Calculated properties

## a-In–Ga–Zn–O with cation ratio In:Ga:Zn = 1:3:6, Zn atom (bonded to 4 O; 3.89 Å from the defect) at interstitial H (charge -1; as H on metal; nearest metals Zn at 1.7 Å, Zn at 1.8 Å, Zn at 1.9 Å, Zn at 2.4 Å and Ga at 3.1 Å)
r2SCAN results
remark: such values missed their lab check; a learned potential made the glass; usually not the lowest form at this charge; includes a lasting rearrangement of the glass
⁶⁷Zn quadrupole coupling constant (C_Q): -15.9 MHz
quadrupolar asymmetry: 0.42

## exit-channel complex of the gas-phase silylation Zr(N(CH3)2)4 + SiH4 ⟶ Zr(N(CH3)2)3(SiH3) + HN(CH3)2, singlet
ωB97X-D3(BJ) results
d(H–N) for the bond formed by the reaction: 1.02 Å
Mayer bond order for the hydrogen–nitrogen bond established in the course of the reaction: 0.94

## H2O adsorbate on the Si/Ti-terminated Ti5Si3(0001) facet
detailed balance with unit sticking on RPBE//rev-vdW-DF2 results
remark: the same calculation in rev-vdW-DF2 missed its lab check on binding energies; the program warned about an electronic state
common logarithm of the desorption rate coefficient k_des in s⁻¹ at 200 °C: 10.4
common logarithm of the desorption rate coefficient k_des in s⁻¹ at 300 °C: 11.2
common logarithm of the desorption rate coefficient k_des in s⁻¹ at 400 °C: 11.7

## gas-phase dissociative ionization e⁻ + Co(EtCp)(OH) → Co(OH)⁺ + EtCp + 2 e⁻
B2GP-PLYP-D3(BJ)//ωB97X-D3(BJ) results
remark: not checked against measurements
thermodynamic threshold energy at 0 K: 11.48 eV

## ZrSiO4 in I41/amd, pair made of N on the O site and Al on the Si site, charge +3, spin 1/2, about C1 symmetry
HSE06 results
spin population summed over all Al atoms: 0.00 electrons
spin population summed over all N atoms: 0.70 electrons
spin population summed over all O atoms: 0.27 electrons
spin population summed over all Si atoms: 0.00 electrons
spin population summed over all Zr atoms: 0.03 electrons

## bare Si(100), with buckled dimers (p(2×2)), band of the rock of CH3 bonded to N (the 2nd highest in wavenumber of 3 such; one mode per cell) at the reacting site after the step SiMe3(NMe2) → SiMe3* + NMe2*, 1.2 nm² cell
r2SCAN+rVV10 results
remark: not checked against measurements; the product may have lower forms
out-of-plane IR intensity per cell: 2.2 km/mol

## zinc-blende AlAs in F-43m, H interstitial, net spin 0 μB at charge +1 and 1 μB at charge 0
DD-r2SCAN results
remark: one charge is never the lowest (negative U)
trap level E_t − E_v (+/0): 1.66 eV
trap depth E_c − E_t (+/0): 0.69 eV

## a-In–Ga–Zn–O with cation ratio In:Ga:Zn = 4:1:1, O atom (bonded to 2 In and 2 Zn; 2.94 Å from the defect) at an O vacancy (charge +2; the missing O was bonded to 3 In and 2 Zn; nearest metals In at 2.3 Å, Zn at 2.5 Å, In at 2.5 Å, Zn at 2.5 Å and In at 2.6 Å)
LAK on r2SCAN geometries results
remark: such values missed their lab check; a learned potential made the glass; includes a lasting rearrangement of the glass
¹⁷O C_Q: -1.41 MHz